First-principles data

CsHS (space group I4/m) by HSE06 hybrid DFT -> theoretical lowest direct bandgap 4.56 eV